Computed values

r2SCAN+rVV10 predicts that H2 adsorbed on a full inhibitor layer of trimethoxy(phenyl)silane (bound by SiPh(OMe)3 → SiC9H13O3* + ½ H2; 1.3 per nm²) on clean Mo(110) (A = 1.54 nm² per cell) has a minimum H(molecule)–Mo(surface) distance of 1.89 angstrom, a largest relative increase in intramolecular H–H bond length on adsorption of 16 % and a net molecular charge in the adsorbed state (Bader partitioning) of -0.18 e.
r2SCAN+rVV10 gives H2 adsorbed on amorphous MoO3 with 4.1 OH per nm² (a model of molybdenum's native oxide), carrying the product of O-H* + Ru(acac)3 → O-Ru(acac)2* + Hacac (A = 1.46 nm² per cell) (remark: one patch of a glass that a learned potential made; the precursor's own reaction is doubtful) a minimum H(molecule)–Mo(surface) distance of 3.57 angstrom and a net molecular charge in the adsorbed state (Bader partitioning) of 0.00 e.
r2SCAN+rVV10 predicts that H2 adsorbed on disordered RuO2 layer on Ru(0001), with 3.8 OH per nm² (a model of ruthenium's native oxide), carrying the product of O-H* + MoOCl4 → O-MoOCl3* + HCl (A = 1.57 nm² per cell) (remark: one patch of a glass that a learned potential made) has a minimum H(molecule)–Mo(surface) distance of 2.62 angstrom and a net molecular charge in the adsorbed state (Bader partitioning) of 0.02 e.